1. tetragonal Ba2GaTaO6 [P4/mmm, #123], -1.2% (100) biaxial strain: PBEsol unit-cell edge length c 8.054 Å, D_calc 8.009 g/cm^3, nearest-neighbor distance averaged over all atoms 2.121 Å, shortest Ga–neighbor distance in the first coordination shell 1.980 Å, out-of-plane strain normal to (100) 0.763 %
2. InGaSb2 [P3m1]: LDA (remark: doubtful) elastic stiffness constant C44 20.96 GPa, Poisson's ratio (Voigt–Reuss–Hill average) 0.291, empirical-model Hv 3.638 GPa, longitudinal sound speed in the polycrystalline material 3.777 km s⁻¹, vt (polycrystal) 2.051 km s⁻¹, Debye temperature ΘD from the average sound velocity 216.8 K
3. rhombohedral PdNi4 [R-3m, #166], non-spin-polarized: PBEsol average volume per atom 11.3 Å³ per atom
4. tetragonal HfZrO4 [P-4m2, #115], +1% uniaxial deformation along [110]: vdW-DF2 elastic strain energy 1.369 meV atom⁻¹, uniaxial stress (+ tensile, − compressive) 3.606 GPa
5. triclinic AgAlPt2F12 [P-1, #2]: r2SCAN computed bandgap 1.63 eV
6. rhombohedral Ga5P3As2 [R3m, #160], biaxially strained by +2.4% in the (0001) plane, cell otherwise fixed: PBE nearest-neighbor distance averaged over all atoms 2.432 Å, shortest P–neighbor distance in the first coordination shell 2.401 Å, longest P–X distance (X = first-shell neighbor) 2.460 Å
7. monoclinic Na2CoSnO4 [C2/m, #12], +1% (001) biaxial strain: r2SCAN highest spin moment of any atom 2.575 μB, elastic strain energy 1.492 meV atom⁻¹, average of the two in-plane principal stresses (tension taken as positive) 2.099 GPa
8. tetragonal In5N2P2As [I-4m2, #119], +1% (001) biaxial strain: PET-OMAD-S (machine-learned potential) elastic strain energy 1.306 meV atom⁻¹, average of the two in-plane principal stresses (tension taken as positive) 0.983 GPa
9. MgZn2-type ZrRe2: PBE a-axis length 5.292 Å, unit-cell edge length c 8.671 Å, D_calc 14.64 g/cm^3, nearest-neighbor distance averaged over all atoms 2.757 Å; vs experiment: a = 5.27, c = 8.635 Å (MgZn2 type (C14))
10. WC-type NbN [P-6m2, #187], +0.75% (11-20) biaxial strain: PBE softest optical mode frequency at q = 0 (negative if unstable) 493.7 cm-1
11. Cd2B2O5 [P-1], +1.5% biaxial strain in the (010) plane: PBE computed direct gap Eg,dir 2.358 eV
12. tetragonal Ga2PSb [P-4m2, #115], -1.2% (001) biaxial strain: CHGNet 0.3.0+D3(BJ) (machine-learned potential) (remark: doubtful: it relaxed to a cell whose proportions differ from the given one's by over 8%) average volume per atom 23.5 Å³ per atom
13. Pb2CuWO6 [I4/m], +3% uniaxial strain along [001]: PET-OMat-S (machine-learned potential) average volume per atom 13.5 Å³ per atom
14. Ca2AsBr [P3m1], on the lattice of Cd2AsBr: PBEsol computed direct gap Eg,dir 0.995 eV
15. cubic CsMo2Se6 [Fd-3m, #227]: SevenNet-0 (machine-learned potential) bulk modulus B0 35 GPa
16. PbSe, 2D sheet: PBE electron affinity (EA) 3.22 eV
17. trigonal Hg2Zn2S3Te [P3m1, #156], shear strain of +6.75% between the [1-100] and [0001] directions: r2SCAN elastic strain energy 5.466 meV atom⁻¹, tangential stress 1.083 GPa
18. SnGeSi2O8 [Pm], +1% biaxial strain in the (001) plane: rigid-ion Morse (force field) average volume per atom 9.6 Å³ per atom
19. orthorhombic TaTi3Si4 [Pmmm, #47], +1.5% uniaxial deformation along [100]: PBEsol density of states N(E) averaged over approximately EF ± 0.2 eV 0.592 states/eV per atom, elastic strain energy 1.579 meV atom⁻¹, uniaxial stress (+ tensile, − compressive) 2.251 GPa
20. MoTaAs3 [C2/m], +0.5% uniaxial strain along [100]: PBE average volume per atom 18.4 Å³ per atom
21. Sn2CGe [P3m1]: PET-OMat-S (machine-learned potential) VRH shear modulus G 28.11 GPa, VRH-averaged elastic modulus E 73.31 GPa, elastic stiffness constant C11 92.32 GPa, elastic stiffness constant C12 43.10 GPa, elastic stiffness constant C13 43.12 GPa, elastic stiffness constant C33 121.5 GPa
22. hexagonal GaBP2 [P-6m2, #187]: PBE hole effective mass mh* harmonically averaged over directions 0.660 m₀
23. trigonal ZnNiSb2 [P-3m1, #164]: r2SCAN computed bandgap 0.00 eV
24. tetragonal SnGe3 [P-4m2, #115]: PET-OMat-S (machine-learned potential) average volume per atom 27.0 Å³ per atom